compound, symmetry, case, method, electron affinity [eV]
Na3Ca2TaO6(001) surface, #70, 9.8 Å film, r2SCAN, 0.73
antifluorite lithium sulphide(110) surface, -, 8.0 Å film, PBEsol, 1.80